| compound | space group | system | theory | remark | result |
|---|---|---|---|---|---|
| hydroxylated m-HfO$_{2}$($\bar{1}$11) (2.3 terminal OH nm⁻², 2.3 bridging OH nm⁻²) | - | reaction O-H* + ZrCl4 → O-ZrCl3* + HCl (first ligand exchange), slab model with a 1.31 nm² lateral cell | transition-state theory on rev-vdW-DF2//r²SCAN+rVV10 | r2SCAN+rVV10 missed its lab check on barriers; a lower path may exist; other bonds change too; the products lie above the transition state | log10 of the rate constant of crossing the barrier in s⁻¹ (from the adsorbed state, 100 °C) 0.0; log10 of the rate constant of crossing the barrier in s⁻¹ (from the adsorbed state, 200 °C) 2.7; log10 of the rate constant of crossing the barrier in s⁻¹ (from the adsorbed state, 300 °C) 4.5; log10 of the rate constant of crossing the barrier in s⁻¹ (from the adsorbed state, 400 °C) 5.8 |
| aqueous [Rh(NH$_{3}$)$_{4}$(H$_{2}$O)$_{2}$]³⁺ ion | - | singlet with an octahedral ligand arrangement | B3LYP-D4/C-PCM with no outer waters | - | O-H bond length of the most positive H 0.973 Å; zero-point energy 556.2 kJ/mol; coordination number of Rh 6 |
| ordered In$_{0.75}$Al$_{0.25}$As | P$\bar{4}$3m | gadolinium incorporated on the indium sublattice (GdIn), ordered alloy, elemental reference states for all atomic chemical potentials | HSE06 | the guest's 4f shell is frozen; not checked against measurements | formation energy with Fermi level in mid gap -1.07 eV; most stable charge with Fermi level in mid gap 0.00 e; formation energy with Fermi level at valence band top (charge 0) -1.07 eV |
| AlOs | Pm$\bar{3}$m | freestanding 1.05-nm-thick (100)-oriented thin film, atomic layers: 7, termination: Al on both faces | RPBE on rescaled r²SCAN geometries | not checked against measurements | excess energy over the bulk crystal (0 K, surplus atoms referred to Al metal) 0.141 eV/atom; excess energy per nominal surface area (0 K, surplus atoms referred to Al metal) 0.86 J/m² |
| non-crystalline Ga-Zn oxide of metal composition Ga:Zn = 1:2 | - | O atom (bonded to 1 Ga and 3 Zn; 3.09 Å from the defect) at an O vacancy (charge 0; the missing O was bonded to 2 Ga and 1 Zn; nearest metals Zn at 1.5 Å, Ga at 1.9 Å, Ga at 2.4 Å, Ga at 2.9 Å and Zn at 3.2 Å) | r2SCAN | not checked against measurements; a learned potential made the glass; includes a lasting rearrangement of the glass; with the core hole its sign may differ | initial-state O 1s binding-energy shift (relative to its element's mean in the defect-free film) 0.34 eV; initial-state O 1s binding-energy shift (relative to the same atom without the defect) -0.33 eV |
| SiH$_{3}$Cl* → SiH$_{2}$Cl* + H* on Si-terminated C54-TiSi$_{2}$(111) with preadsorbed CH$_{3}$CH(CH$_{3}$)O at 4.4 nm⁻² | - | slab area 1.36 × 10⁻¹⁴ cm² per cell | rev-vdW-DF2 | this method missed its lab check on clean surfaces' barriers; the layer has a lower arrangement that the search missed; the surface itself rearranges; counts from the reactant's rearranged layer; the top may be too high, as its layer is in a higher form than the reactant's; the search may have missed a lower arrangement of the layer; any barrier to entering the layer is left out | energy of the transition state relative to the gas-phase reactant 0.26 eV |
| uncovered (100) face of copper | - | N atom (bonded to 3 H, and to Cu of the surface) of intact adsorbed NH3, adsorbate coverage of 0.99 per nm² | PBEsol ΔSCF on r²SCAN+rVV10 geometries | not checked against measurements | core-level N 1s binding-energy shift (relative to N bonded to 3 H in gaseous NH3, after adding the adsorbate-free surface's work function) -0.73 eV |
| aqueous Zr(OH)$_{3}$-OZr(OH)$_{3}$ + H$_{3}$PO$_{4}$ reaction (Zr–O cleavage, ZrO$_{2}$ cluster model) | - | no further explicit solvent waters, etchant at 1 M, metal binds the new group first | PBE0-D3(BJ)/SMD//B3LYP-D4 | this method missed its lab check; the metal has fewer neighbors than in many solids, so may react far more easily than its film; the metal may hold too few waters; ωB97M-V's barriers on metals are below measured ones; forms with a further bridge, which can be much lower, were left out | Gibbs energy barrier at 25 °C (largest rise from the reactants or any minimum reached first, even off the path) 51.9 kJ/mol; log10 of the Eyring rate per bond in s⁻¹ (25 °C, 1 mol/L of etchant) 3.7 |